First-principles data

compound & space group & method & heat of formation [eV per atom] \\
\hline
rhombohedral Mg11Ti3O14 & #146 & DFT (r2SCAN) & -2.85 \\
rhombohedral Cs2Sn(IO3)6 & #148 & DFT (r2SCAN) & -0.73 \\